cubic ZnS:Br (F-43m) with Br_S on 3.12% of S sites, 8.0×10²⁰ cm⁻³, neutral dopants arranged periodically, fixed undoped r2SCAN cell, without spin-orbit interaction / HSE06 on r2SCAN geometries (remark: not checked against measurements) / ratio of free-electron concentration to dopant concentration 1 / computed undoped host band gap 3.357 eV
silicon-doped Zn2SnO4 (P4122) with Si substituting on 3.12% of Zn sites (7.7×10²⁰ cm⁻³), neutral dopant in a periodic supercell, site coordinated by 4 O, undoped r2SCAN lattice parameters, site symmetry 2, without SOC / DFT-r2SCAN (remark: not checked against measurements; another form is close in energy, and other methods may prefer it) / ratio of free-electron concentration to dopant concentration 2